Simulation summary

## bare (110) face of tungsten, hexamethyldisilazane adsorbed, 1.13 nm² cell
r2SCAN+rVV10 results
shortest distance from the molecule's N to the surface's W: 2.59 angstrom
shortest distance from the molecule's C to the surface's W: 2.65 angstrom
percentage elongation of the most stretched Si-N bond of the adsorbate: 4 %
Q_Bader(adsorbate): -0.12 e